DFT results

| Formula | Space group | System | Method | Remark | Result | observed |
|---|---|---|---|---|---|---|
| Ti4Re2O | Fd-3m | (210) surface | r²SCAN | - | surface energy σ 2.5 J m-2 | - |
| Ta4SbSe | Cmmm | - | r²SCAN | - | volume 23 A^3/atom | - |
| CsPrBr4 | P4/nbm | - | r2SCAN+rVV10 | - | energy of the next band above the CBM at the same k-point, relative to the CBM 0.45 eV; closest approach in energy of the top valence band to the next lower band around the VBM 0.00 eV; lowest hole effective mass in any crystal direction 1.90 m₀; energy separation between the VBM and the opposite-spin valence band edge 0.00 eV; separation ΔE between the top valence band and the next lower band at the hole band edge 0.00 eV | - |
| Sc3SiB6 | P2/m | - | r²SCAN | - | density ρ 3.44 g/cm3; decomposition energy (negative if stable) 48 meV per atom; cohesive energy 6.15 eV per atom; total DOS at the Fermi energy 0.27 per eV per atom | - |
| (0001) AlTi6O3 surface | P63/mmc | alternative termination | r²SCAN | - | surface energy σ 2.6 J m-2 | - |
| Ba4Nb14O23 | Cmmm | - | r²SCAN | - | E_form -2.7 eV per atom | - |
| HoWO4Cl | C2/m | - | G₀W₀@r2SCAN | 4f levels left out | minimum direct G0W0 band gap (r2SCAN starting point) 6.43 eV; E_g,dir − E_g (G0W0 on r2SCAN) 0.35 eV | - |
| CoB | Pnma | (210) surface | RPBE | - | RPBE E_ads(NH3, molecular) -0.66 eV | - |
| AlSF | P-6m2 | - | r²SCAN | - | ε_∞ (r2SCAN) 3.38 | - |
| GeSi3 | P-3m1 | (10-10) surface | r2SCAN+rVV10 | - | vacuum work function 4.8 eV | - |
| Ca10V6O25 | P-6 | - | HSE | - | calculated direct band gap 3.78 eV | - |
| Co5Ga4Ge | R-3m | - | r²SCAN | - | incompressibility 187 GPa | - |
| ZnPdO2 | P42/mmc | - | HSE | - | volume 12 A^3/atom | - |
| SrFeO3 | Pm-3m | start: HSE06 | spin-polarised G₀W₀@HSE06 | - | energy of the lowest unoccupied d state relative to the CBM (G0W0 on HSE06) 0.00 eV | - |
| sodalite-type SiO2 | - | - | DD-r2SCANH | - | calculated electronic band gap 10.9 eV | SiO2 (hexagonal, P3121): band gap 8.9 eV (direct) |
| VW6MnZn8Al16 | Pm | - | r2SCAN+rVV10 | - | volume 14 A^3/atom | - |